Computed values

Compound; Space group; Case; Theory; Result
Sc4RhPt2Pd; R-3m; aluminum-for-platinum substitution, 1 in 8; r2SCAN; density of electronic states g(E) within roughly 0.4 eV on either side of the Fermi level 0.546 states/eV per atom
Mg9LaRh3; P-1; -; r2SCAN; density of electronic states g(E) within roughly 0.4 eV on either side of the Fermi level 0.615 states/eV per atom
rock-salt ScS; Fm-3m; manganese-for-scandium substitution, 1 in 16; r2SCAN+rVV10; "density of electronic states g(E) within roughly 0.4 eV on either side of the Fermi level 0.502 states/eV per atom; spin polarization near the Fermi level -4.89 %; total magnetic moment per cell 4.493 μB; largest on-site spin moment 4.288 μB"
CaCo2SiGe; I4mm; neutral nitrogen in an interstitial position, 25-atom cell; PBEsol; density of electronic states g(E) within roughly 0.4 eV on either side of the Fermi level 0.527 states/eV per atom